DFT results

1. B20 PtAl in P213, Si substituting for Pt, 6.25% Si: optB88-vdW electronic DOS in a window of about ±0.4 eV centered on the Fermi energy 0.221 states/eV per atom
2. ZrNiAuAl in P3̄m1, No. 164, (101̄0) slab, 14.7 Å thick: HSE calculated energy band gap 0.00 eV
3. CaOBr in C2/m, No. 12: M06-SX calculated maximum gap around the Fermi energy 5.035 eV, calculated E_LUMO − E_HOMO 5.035 eV
4. ZrSnSSe₃ in Pm, No. 6, 2D slab, 2L: MS0 hole eff. mass (directional harmonic avg.) 0.298 m0
5. Ni₃GaTe₂ in P6₃/mmc, No. 194: r2SCAN+D3(BJ) atomic volume 17.9 Å³ per atom
6. Co₇Pt₃ in C2/m, No. 12, (100) slab, 12.8 Å thick: GGA-PBEsol nearest-neighbor distance averaged over all atoms 2.490 Å, distance between the top and bottom atomic planes of the slab 11.41 Å, separation of the closest pair of atoms 2.446 Å
7. Bi₃SbSe₃Te₃ in Cm, No. 8, Pb substituting for Bi (site 2 of 3), 1/9 substitution: optPBE-vdW ΔE_sub 0.08 eV
8. BaBi3 in Pm-3m, (311) surface, 9.1 Å film: HSE (remark: doubtful: it includes the strain energy of another functional's geometry) γ_surf 0.27 J m⁻²
9. Mo₂CSi in P6̄m2, No. 187, (112̄0) slab, 5.9 Å thick: PET-MAD-S 1.6 (machine-learned potential) γ_surf 2.68 J m⁻²
10. tantalum disilicide in P3₁12, No. 151, Bi substituting for Ta, 1/9 substitution: r²SCAN electronic DOS in a window of about ±0.4 eV centered on the Fermi energy 0.299 states/eV per atom
11. TiSi2 in C2/c, Pd substituting for Si (12-fold site), 1 in 20: rSCAN electronic DOS in a window of about ±0.4 eV centered on the Fermi energy 0.341 states/eV per atom
12. Zr₃NbC₂N₂ in P6̄m2, No. 187, W substituting for Nb, 1/4 substitution: HSE electronic DOS in a window of about ±0.4 eV centered on the Fermi energy 0.256 states/eV per atom